Computed values

| Compound | Symmetry | Case | Method | Remark | Result |
|---|---|---|---|---|---|
| gas-phase dissociative ionization e⁻ + InCl(OEt) → In(OEt) + Cl⁺ + 2 e⁻ | - | - | B2GP-PLYP-D3(BJ)//ωB97X-D3(BJ) | not checked against measurements | thermochemical threshold at 0 K 14.83 eV |
| isolated TiO₂(100) slab of 10 cation planes built from the α-PbO₂-like Pbcn phase | - | indexed with a = 4.5 Å, b = 5.5 Å, c = 4.9 Å, no adsorbates | one-shot HSE06 on r2SCAN+rVV10 orbitals and geometries | not checked against measurements | surface formation energy (mean of both faces) 1.28 J m-2 |
| glassy InGaZnO₄ | - | O atom (bonded to 1 In and 2 Zn; 2.98 Å from the defect) at interstitial H (charge -1; as a hydroxyl; nearest metals Zn at 2.5 Å, Zn at 2.5 Å, Ga at 2.7 Å, In at 2.9 Å and Ga at 3.0 Å) | DFT-r2SCAN | not checked against measurements; a learned potential made the glass; it may ionize in a larger cell; metals trap two of the electrons, and in HSE06 such forms are almost never as stable as charge +1; without the cell's charged background, about 0.2 eV higher per unit of positive charge; with the core hole its sign may differ | O 1s binding energy shift in the initial-state approximation, relative to the O mean in the pristine film -0.92 eV; O 1s binding energy shift without final-state effects, relative to the same atom in the absence of the defect -0.26 eV |
| otherwise bare TiN(100) surface with adsorbed acetylacetone enol | - | undissociated, 0.86 molecules/nm² | r2SCAN+rVV10 | - | deformation energy of the surface 1.04 eV; energy cost of distorting the adsorbate from its free geometry to its adsorbed geometry 2.58 eV; adsorbate-slab interaction energy, excluding deformation energies -5.80 eV; ΔEc,nl on adsorption (nonlocal dispersion term) -0.60 eV |
| diamond cubic silicon | - | Fe_Si defect, most favourable atomic arrangement for each defect charge | DD-r2SCAN | - | V_rel (q = -1, EF = VBM) 2.4 Å3; V_rel (q = -1, EF = CBM) 5.1 Å3; slope of defect formation energy vs. (001) biaxial tensile strain, charge state -1, Fermi level at VBM -19 meV/%; dE_f/dε (uniaxial stress ∥ [110], tensile ε > 0, q = -1, EF = E_VBM) -9 meV/% |
| YNi4B | P6/mmm | - | r2SCAN + Boltzmann transport | this method missed its lab check | phonon-limited electrical resistivity along a at 673 K 70.4 uOhm cm; phonon-limited electrical resistivity along c at 673 K 24.8 uOhm cm; phonon-limited electrical resistivity at 673 K, averaged over directions 43.7 uOhm cm |
| a-InGaZnO (In:Ga:Zn = 5:1:6) | - | O atom (bonded to 1 In, 1 Ga and 2 Zn; 3.28 Å from the defect) at an O vacancy (charge 0; the missing O was bonded to 1 In and 3 Zn; nearest metals In at 1.5 Å, Zn at 1.5 Å, Zn at 2.4 Å, Zn at 2.9 Å and In at 3.5 Å) | DFT-r2SCAN | not checked against measurements; a learned potential made the glass; it may ionize in a larger cell; with the core hole its sign may differ | O 1s binding energy shift in the initial-state approximation, relative to the O mean in the pristine film 0.22 eV; O 1s binding energy shift without final-state effects, relative to the same atom in the absence of the defect 0.03 eV |
| single gas-phase pair of neutral He and Y atoms | - | lowest electronic state found, unrestricted calculation | scalar-relativistic ωB97M-V | unlike r2SCAN's | 2M_S at R = 0.1 Å 3; 2M_S at R = 0.125 Å 3; 2M_S at R = 0.2 Å 3; 2M_S at R = 0.25 Å 3; 2M_S at R = 0.7 Å 1; 2M_S at R = 0.8 Å 1 |
| gas-phase reaction CoI3 → CoI2 + I | - | - | PBE0-D3(BJ) | a ground state's spin is unsure | Co-I bond length to the leaving ligand in the reactant 2.548 Å; total Mayer-Wiberg bond order to the leaving ligand 0.44; relaxed force constant of the dissociating bond 93 N/m; atoms-in-molecules (AIM) charge on the leaving ligand in the reactant -0.20 e; vertical electronic dissociation energy (unrelaxed fragments) 140 kJ mol⁻¹ |
| a single Ni adatom at a close-packed step of Mo(110) | - | - | r2SCAN+rVV10 | the slab's magnetism may be an artefact | E(step foot) − E(terrace) -0.542 eV |
| single gas-phase pair of neutral S and Ga atoms | - | lowest electronic state obtained, classical binary collision, repulsive part of the potential only, energy in the centre-of-mass frame | scalar-relativistic CCSD(T) | not checked against measurements | momentum transfer cross-section σmt at a collision energy of 100 eV 3.21 Å²; momentum transfer cross-section σmt at a collision energy of 300 eV 1.88 Å²; momentum transfer cross-section σmt at a collision energy of 1000 eV 0.981 Å²; momentum transfer cross-section σmt at a collision energy of 3000 eV 0.464 Å² |
| corundum (alumina) | - | (C_O + Hf_Al) complex, charge state -1, C1 symmetry | PBEsol at r2SCAN's lattice | - | ⟨d(C–Al)⟩ over 2 Al neighbors of the defect C 1.861 Å |
| antipolar orthorhombic (Pbca) Hf0.5Zr0.5O2 with W on 12.5% of the cation sites and compensating vacancies on 6.25% of the cation sites | - | stress-free, one quasi-random Zr14Hf12W4O64 cell | DFT-r2SCAN | not checked against measurements; the polar phase is strongly distorted | total energy difference with respect to the polar Pca2_1 polymorph 24.5 meV per formula unit |
| decomposition of chemisorbed or physisorbed AlClI₃ to surface-bound AlI₃ and Cl on Al/Ni-terminated NiAl(110) | - | - | harmonic transition-state theory on optB88-vdW//rev-vdW-DF2 | the same calculation in rev-vdW-DF2 missed its lab check on barriers; an adsorbate has partly split; no saddle was found on the path | 200 °C forward rate constant, log10(k/s⁻¹) 5.6; 300 °C forward rate constant, log10(k/s⁻¹) 7.0; 400 °C forward rate constant, log10(k/s⁻¹) 8.0 |
| gas-phase reaction TiI3 → TiI2 + I | - | - | CCSD(T)//PBE0-D3(BJ) | - | DH_298 (bond dissociation enthalpy) 288.6 kJ mol⁻¹ |
| Y_Hf + V_O complex at the (100)-plane 180° domain wall in Pca2₁ orthorhombic HfO₂ | - | tetragonal mode preserved across the wall, polar layers in registry, q = +1, defect pair at (0, 0, 0) and (0.25, -0.25, -0.25) in the nonpolar parent cell, 3-fold coordinated O site, one pair per 51 Å² of wall | r2SCAN on r2SCAN+rVV10 geometries | not checked against measurements; uncorrected for its images' field, which can attract the wall | absolute value of the defect energy difference between the two domains 0.246 eV |
| one H2 molecule on free-standing pristine monolayer 1H-TaS2 | - | - | rev-vdW-DF2 | r2SCAN+rVV10 missed its lab check on the few such cases measured; the molecule can also react with the sheet | ΔE_ads in the physisorption well (negative when bound) -0.050 eV |
| (0001)-oriented wurtzite Zn₀.₆₇Mg₀.₃₃O between short-circuited niobium-terminated NbN(111) electrodes | - | monodomain ordered-alloy slab of 8 cation planes, minority cations forming zigzag chains, NaCl-structure NbN strained to be commensurate with the slab | PBEsol with a finer k-mesh on r2SCAN+rVV10 geometries | the same calculation in r2SCAN+rVV10 missed its lab check; an interface reacted; carriers spilled into the film in r2SCAN+rVV10, so barriers and fields reflect a pinned band edge, not the interface; includes any change in the interface's bonding | ΔφBn on switching P from pointing toward the electrode to pointing away from it 0.63 eV |
| pseudomorphic Re on bare TaC(100) | - | 1 monolayer | r2SCAN+rVV10 | - | Φ 4.22 eV; shortest adlayer–C(substrate) interatomic distance, first adlayer 1.92 Å; Bader charge per atom in the first layer -0.11 e; unsigned Hirshfeld spin moment per atom in the outermost layer 0.00 μB; εd − EF (top layer) -0.48 eV |
| α-cristobalite SiO2(101) with 4.9 Si-H per nm² | - | reaction Si-H* + BuSH → Si-SBu* + H2 (BuSH = butanethiol), 1.63 nm² cell, gas at 10 Pa | transition-state theory on r2SCAN+rVV10 | not checked against measurements | log10(ν_des / s⁻¹) of the gaseous product at 250 °C 10.7; common logarithm of k_des in s⁻¹ for the volatile product at 250 °C 11.4 |
| wurtzite aluminum nitride | - | (V_Al + Hᵢ) complex, most favourable atomic arrangement for each defect charge | DFT-HSE06 | not checked against measurements | defect level E(-1/-2) − Ev, hydrostatic strain with ΔV/V₀ = -1.5% 2.326 eV; defect level E(-1/-2) − Ev, hydrostatic strain with ΔV/V₀ = +1.5% 2.274 eV; defect level E(-1/-2) − Ev, (001) biaxial strain of -2% 2.491 eV; defect level E(-1/-2) − Ev, (001) biaxial strain of +2% 2.058 eV; Fermi level above EV at which the stable charge state changes between -1 and -2, for the lowest-energy defect orientation at -1% strain under uniaxial stress along [100] 2.342 eV; Fermi level above EV at which the stable charge state changes between -1 and -2, for the lowest-energy defect orientation at +1% strain under uniaxial stress along [100] 2.259 eV |
| process GaCl₂I(g) + e⁻ → GaClI(g) + Cl⁺(g) + 2e⁻ | - | - | ωB97M-V//ωB97X-D3(BJ) | not checked against measurements | thermochemical threshold at 0 K 17.01 eV |
| H⁺ + Mg + 2e⁻ channel in the electron ionization of gas-phase MgH | - | - | CCSD(T)//ωB97X-D3(BJ) | not checked against measurements | thermochemical threshold at 0 K 14.86 eV |
| gas-phase abstraction Ti(N(CH3)2)3Cp + H → Ti(CH3NCH2)(N(CH3)2)2Cp + H2 | - | - | ωB97M-V//ωB97X-D3(BJ) | - | Eckart tunneling correction factor for the highest transition state at 100 °C 1.4; Eckart tunneling correction factor for the highest transition state at 200 °C 1.2; Eckart tunneling correction factor for the highest transition state at 300 °C 1.2; Eckart tunneling correction factor for the highest transition state at 400 °C 1.1 |